DFT results

Compound; Symmetry; System; Method; Electronic density of states near the Fermi level (within about 0.2 eV) [states/eV per atom]
hexagonal Na6GeS; P-6m2; at 1 GPa; GGA-PBE; 0.269